bare (10$\bar{1}$0)-oriented β-Si$_{3}$N$_{4}$ surface, Cl atom (in AlCl; bonded to Al) of reacted AlCl3 (split into AlCl (on N) and 2 × Cl (on Si)), coverage 0.76 per nm²
functional: PBEsol ΔSCF on r2SCAN+rVV10 geometries
remark: its lab check passed, but had no case like this; other products may be lower
Cl 2p3/2 BE (vs. E$_{vac}$ of the adsorbate-free surface, one-point calibration to experiment): 205.11 eV

HfO$_{2}$($\bar{1}$11) (monoclinic, hydroxylated, terminal OH 2.3/nm², bridging OH 2.3/nm²), band of the rock of CH2 bonded to Al and C (mixed with the Al-C stretch of CH2 bonded to Al and C; the lower in wavenumber of 2 such; one mode per cell) at the reacting site after the step O-H* + AlEt3 → O-AlEt2* + C2H6, 1.3 nm² cell
functional: r2SCAN+rVV10
remark: the product may have lower forms
participation of the named motion in the band: 38 %

a-In–Ga–Zn–O with cation ratio In:Ga:Zn = 2:1:3, O atom (bonded to 1 In and 2 Zn; to 1 In and 3 Zn without the defect; 3.12 Å from the defect) at an O vacancy holding one H (charge -1; as H on metal; the missing O was bonded to 3 In and 1 Zn; nearest metals In at 2.0 Å, Zn at 2.4 Å, In at 2.4 Å, In at 2.5 Å and Zn at 2.9 Å)
functional: LAK on r2SCAN geometries
remark: such values missed their lab check; a learned potential made the glass; metals trap two of the electrons, and in HSE06 such forms are almost never as stable as charge +1; includes a lasting rearrangement of the glass
¹⁷O C_Q: -3.34 MHz

hexagonal wurtzite Zn$_{0.67}$Mg$_{0.33}$O(0001) slab between the C-terminated (111) surfaces of two TiC electrodes shorted together, 8 cation planes thick, ordered alloy with zigzag chains of the rarer cation, rock-salt TiC strained to fit the film, single domain, planes counted from the interface that the polarization points away from
functional: r2SCAN+rVV10
remark: not checked against measurements; the electrode is strained by up to 6.1%; an electrode reconstructed; an interface reacted
out-of-plane component of the cation–anion relative polar displacement for cation layer 1: 1.07 angstrom
out-of-plane component of the cation–anion relative polar displacement for cation layer 2: 0.57 angstrom
out-of-plane component of the cation–anion relative polar displacement for cation layer 3: 0.57 angstrom
out-of-plane component of the cation–anion relative polar displacement for cation layer 4: 0.58 angstrom
out-of-plane component of the cation–anion relative polar displacement for cation layer 5: 0.58 angstrom
out-of-plane component of the cation–anion relative polar displacement for cation layer 6: 0.57 angstrom